DFT results

Compound & Space group & Case & Theory & Remark & Specific surface energy [J/m²] \\
\hline
monoclinic TiMo$_2$(010) & P2$_1$/m, no. 11 & slab thickness = 8.8 Å & GGA-PBE & doubtful: it includes the strain energy of another functional's geometry & 2.56 \\
B27-TiB(001) & - & slab thickness = 9.0 Å & SevenNet-l3i5 (machine-learned potential) & - & 2.90 \\